First-principles data

At the HSE06 level, Cd$_{2}$ZnBe$_{2}$SSe$_{4}$ in Cm, no. 8 shows an energy relative to the composition-weighted average of Be$_{2}$Cd$_{3}$SSe$_{4}$ and Be$_{2}$Zn$_{3}$SSe$_{4}$ in their Imm2 forms of 6.065 meV per atom.